*CHCHC → *CHC + *CH on CoSi(100) (Co/Si-terminated, Si precoverage 16.2 nm⁻²), slab cell with a surface area of 1.17 nm²
functional: harmonic transition-state theory on rev-vdW-DF2
remark: this method missed its lab check on clean surfaces' barriers; the surface itself rearranges; the layer rearranges into a lower form than its reference; the layer is metastable; only an estimate, as no saddle converged
log10 kf(200 °C) in s⁻¹: -2.5
log10 kf(300 °C) in s⁻¹: 0.2
log10 kf(400 °C) in s⁻¹: 2.2
base-10 logarithm of the per-site reverse rate constant in s⁻¹ at 300 °C and unit coverages: -5.1

amorphous In-Ga-Zn oxide (In:Ga:Zn = 2:2:1), O atom (bonded to 2 In and 1 Ga; 3.18 Å from the defect) at interstitial H (charge -1; as H on metal; nearest metals Ga at 1.8 Å, In at 2.0 Å, In at 2.7 Å, In at 3.0 Å and Ga at 3.0 Å)
functional: r²SCAN
remark: such values missed their lab check; a learned potential made the glass; usually not the lowest form at this charge
nuclear quadrupole coupling constant C_Q of ¹⁷O: 5.04 MHz
EFG tensor asymmetry: 0.44

alpha-quartz SiO2 [P3221], As on Si's site next to C on Si's site, charge +1, atom: O with 1 As at 1.62 Å, 1.6 Å from the defect
functional: PBEsol ΔSCF on r²SCAN geometries
remark: such values missed their lab check
O 1s binding energy shift with respect to the pristine bulk: -0.60 eV

Al self-diffusion along the Σ13 (510)[001] symmetric tilt grain boundary in fcc Al
functional: GGA-PBEsol
remark: the same calculation in r2SCAN missed its lab check
Al vacancy migration energy along [001]: 0.24 eV
Al vacancy migration energy along [1-50]: 0.83 eV
Em of the Al self-interstitial along [001]: 0.00 eV
Em of the Al self-interstitial along [1-50]: 0.82 eV